Ge2Ga2Te5 [No. 164] was studied in rev-vdW-DF2, where its average volume per atom equals 27.2 Å^3/atom.
Within PBEsol, Ta5CO4 [No. 166] (at 3 GPa) is found to have a volumetric mass density of 15.02 g/cm^3, an average nearest-neighbor distance ⟨dNN⟩ of 2.216 Å and a mean O-site bond distance (CN = 6) of 2.287 Å.
Within PBEsol, NaLiNb2O6 [No. 146] (at 4.5 GPa) is found to have a lattice constant a of 5.266 Å, a c-axis length of 13.64 Å, a volumetric mass density of 4.739 g/cm^3, an average nearest-neighbor distance ⟨dNN⟩ of 1.944 Å, a distance from niobium to the closest atom in its first coordination shell of 1.879 Å and a largest Nb–ligand distance in the first coordination shell of 2.087 Å.
Li2TaNbO6 [No. 146] (+1.2% biaxial strain in the (0001) plane) was studied in PBE, where its perpendicular strain ε⊥ along the (0001) normal equals -0.310 %.